Simulation summary

At the HSE06 level, interstitial H near the interface of Si2N2O on Si(001) (4.5 Å into the amorphous Si2N2O from interface 2, bonded to 1 N at charge +1, bonded to 1 N at charge -1) (remark: one site in one model; this method missed its lab check) shows an isotropic part of the 1H hyperfine tensor at the atom with the largest spin, charge state 0 of 1171.7 MHz.